B4C in Cm, electrons by PBEsol on HSE06 bands (remark: Along at least one direction, the mobility isn't converged; The power factor isn't converged with the carriers' mesh of wavevectors) => drift mobility at 300 K 300 cm²/(V s), weighted mobility at 300 K 600 cm²/(V s), diffusion coefficient at 300 K 7.8 cm²/s, momentum relaxation time at 300 K 110 fs, conductivity mass at 300 K 0.67 m_e, density of states mass of all valleys at 300 K 1.6 m_e
CrB-type vanadium monoboride by r2SCAN => thermal expansion at 300 K (a) 5.8 ppm/K, thermal expansion at 300 K (b) 5.1 ppm/K, thermal expansion at 300 K (c) 4.5 ppm/K